With PET-OMat-S (machine-learned potential), we obtain for Sb substituting for Te (site 6 of 8) in Cd3Zn5Te8 (space group Cm) (1 in 24) a substitution energy of 1.37 eV.

With LDA, we obtain for a sheet of alpha-As (2 layers) an electron affinity of 4.35 eV.

With LDA, we obtain for CdSeTe4Zn4 (space group R3m) (remark: doubtful: it includes the strain energy of another functional's geometry) an energy of formation of -0.28 eV/atom.

Calculations on a (101)-oriented In2MgPo4 surface (space group I-42m) (5.7 Å film) with GGA-PBEsol yield an electron affinity of 4.23 eV.

With HSEsol, we obtain for a (10-10)-oriented In3NiPd surface (space group P-3m1) (15.4 Å film) (remark: doubtful: it includes the strain energy of another functional's geometry) a surface energy of 1.43 J/m2.

With r²SCAN, we obtain for a (11-20)-oriented Ba2Rh2Zn surface (space group R-3m) (4.4 Å film) a density of states within about 0.2 eV of the Fermi level of 0.393 states/eV per atom.

With BEEF-vdW, we obtain for CuFe4NiPt3 (space group Cm) (remark: doubtful: it includes the strain energy of another functional's geometry) an energy of mixing from Fe4Pt3Ni2 and Fe4Pt3Cu2 in the C2/m structure of -0.233 meV/atom.

Calculations on a (100)-oriented Po3Ra surface (space group P4/mbm) (8.2 Å film) with r²SCAN yield a surface energy of 0.21 J/m2.

With r²SCAN, we obtain for AuCu5Pt6 (space group Immm) a calculated band gap of 0.00 eV.

With rev-vdW-DF2, we obtain for a Bi atom occupying a Sn lattice site (BiSn) in I4Li2Sn (space group P-1) (1 in 5) a net spin moment of the cell of 1 μB and a largest spin moment on one atom of 0.517 μB.

Calculations on a neutral In-on-P antisite defect (InP) (next to 1 Al and 3 In) in Al3AsInP3 (space group R3m) (32-atom cell, from the pure elements) with MACE-MPA-0 (machine-learned potential) yield a defect formation energy of 2.58 eV.

Calculations on cubic InN with HSE yield an energy of formation of 0.08 eV/atom. As measured, InN (P63mc) has a formation enthalpy of -4.2 kcal/mol (298 K).

With HSE, we obtain for a neutral S vacancy (4-fold site) in KAuS3 (space group C2/c) (30-atom cell, from the pure elements) (remark: doubtful: it includes the strain energy of another functional's geometry) a defect formation energy of 0.29 eV.

With HSEsol, we obtain for Ti2TaZn6 (space group P6/mmm) a calculated band gap of 0.00 eV.

Calculations on BaPd2Bi3 (space group R-3m) with GGA-PBEsol yield a density of states within about 0.4 eV of the Fermi level of 0.401 states/eV per atom.

Calculations on Pt6Ag2Zn (space group Fmmm) with GGA-PBEsol yield an energy of formation of -0.09 eV/atom.

Calculations on Co2Ru3 (space group P-3m1) with MACE-MPA-0 (machine-learned potential) yield a volume of 12.9 Å³/atom.

With r²SCAN, we obtain for a (010)-oriented CsO3V surface (space group Pbcm) (6.1 Å film) a calculated band gap of 3.43 eV. Measurements on bulk CsO3V (Pbcm) find an optical gap of 3.37 eV (powder, indirect transition, Tauc plot).

With HSE, we obtain for a (311)-oriented BaBi3 surface (space group Pm-3m) (6.1 Å film) (remark: doubtful: it includes the strain energy of another functional's geometry) a surface energy of 0.32 J/m2.

Calculations on a neutral Ta-on-W antisite in Ta3W (space group R-3m) (32-atom cell) with r²SCAN+SOC yield a density of states within about 0.4 eV of the Fermi level of 1.048 states/eV per atom.

Calculations on NbMo2Al12 (space group Cm) with GGA-PBEsol yield a volume of 16.1 Å³/atom.

Calculations on a Bi atom occupying a Sb lattice site (BiSb) in pyrochlore Ca2O7Sb2 (1 in 8) with r²SCAN yield a lattice constant a of 10.39 Å, a mean distance from the doped site to its 6 nearest neighbours of 2.081 Å and a change in volume per atom of 1.495 %.

Calculations on Rb4SeTe (space group R-3m) with GGA-PBEsol yield a static permittivity of 6.2.

Calculations on AgSn (space group I4/m) with LDA yield a density of states within about 0.2 eV of the Fermi level of 0.378 states/eV per atom.